With r²SCAN, we obtain for the Zr₂CuGeSi₃(170) surface (Cmcm) a surface formation energy of 1.63 J/m^2. Calculations on the HfZrCo₄B₄(001) surface (P4/mmm) (NM calculation) with r²SCAN yield a surface formation energy of 2.71 J/m^2. With r²SCAN, we obtain for the Ca₃GeN₃(011̄2) surface (R3̄) a surface formation energy of 1.02 J/m^2. Calculations on the TeSe(101̄1) surface (P3₁21) with r²SCAN+rVV10 yield a surface formation energy of 0.26 J/m^2. With r²SCAN, we obtain for the (100) surface of Co2Te3O8 (C2/c) a surface formation energy of 0.50 J/m^2. Calculations on the PrNiHg(202̄1) surface (P6̄2m) (NM calculation) with r²SCAN yield a surface formation energy of 1.03 J/m^2. With r²SCAN, we obtain for the Ba₃RuO₆(001) surface (P2₁/c) a surface formation energy of 0.59 J/m^2. Calculations on the NbRh₄Pt₄(301) surface (I4/mmm) with r²SCAN yield a surface formation energy of 2.14 J/m^2. With r²SCAN, we obtain for the Sr₃Ga₂O₆(100) surface (I4/mmm) a surface formation energy of 0.98 J/m^2. Calculations on the (0001) surface of RbScO2 (P63/mmc) with r²SCAN (remark: may be polar) yield a surface formation energy of 2.40 J/m^2. With r²SCAN, we obtain for the Heusler Rh₂MnSn(221) surface a surface formation energy of 1.78 J/m^2. Calculations on the Fe₈Co₂Ga(401) surface (C2/m) with r²SCAN yield a surface formation energy of 2.42 J/m^2. With r²SCAN, we obtain for the Rb₂Ba₂O₃(001) surface (C2/m) a surface formation energy of 0.17 J/m^2. With r²SCAN+rVV10, we obtain for the (011) surface of Tl4SI2 (Pbam) a surface formation energy of 0.24 J/m^2. With r²SCAN, we obtain for the ScInS₃(110) surface (I4₁/amd) a surface formation energy of 0.44 J/m^2. With r²SCAN, we obtain for the Ti₂Sn₃O₁₀(100) surface (P2₁) a surface formation energy of 1.22 J/m^2. With r²SCAN, we obtain for the LaNiIn₄(112) surface (Cmcm) (NM calculation) a surface formation energy of 0.84 J/m^2. Calculations on the TaFeB(213̄1) surface (P6̄2m) with r²SCAN yield a surface formation energy of 3.51 J/m^2. With r²SCAN, we obtain for the (01-13) surface of Y3Zr2N4 (P-3m1) a surface formation energy of 1.23 J/m^2. Calculations on the orthorhombic perovskite SrMoO₃(101) surface (Imma) with r²SCAN yield a surface formation energy of 1.30 J/m^2. With r²SCAN, we obtain for the MoRu₂(201̄) surface (C2/m) a surface formation energy of 2.49 J/m^2. With r²SCAN+rVV10, we obtain for the chalcopyrite ZnGeSb₂(111) surface (remark: may be polar) a surface formation energy of 0.76 J/m^2. Calculations on the HfVTc(112) surface (Imma) with r²SCAN yield a surface formation energy of 2.91 J/m^2. With r²SCAN+rVV10, we obtain for the (11-20) surface of HgBiAs (P3m1) a surface formation energy of 0.48 J/m^2. Calculations on the alpha-MnMoO₄(010) surface (C2/m) with r²SCAN yield a surface formation energy of 0.36 J/m^2. With r²SCAN+rVV10, we obtain for the alpha-Si₃N₄(101̄2) surface (P31c) a surface formation energy of 3.14 J/m^2. Experiment gives Si3N4 (phase not stated) a mean surface energy of 1.8 J/m² (clean powder surface). Calculations on the Cr₅Ga(112̄1) surface (P3̄m1) with r²SCAN yield a surface formation energy of 2.38 J/m^2. Calculations on the (010) surface of P2Cl4 (P21/c) with r²SCAN+rVV10 yield a surface formation energy of 0.11 J/m^2. Calculations on the Ag₃PS₄(110) surface (I4̄2m) with r²SCAN yield a surface formation energy of 0.31 J/m^2. With r²SCAN, we obtain for the (001) surface of Fe3Co (P4/mmm) a surface formation energy of 2.76 J/m^2. With r²SCAN, we obtain for the (211) surface of Co5SiB2 (I4/mcm) a surface formation energy of 2.52 J/m^2. With r²SCAN, we obtain for the (213) surface of SmRhGe3 (I4mm) a surface formation energy of 1.08 J/m^2.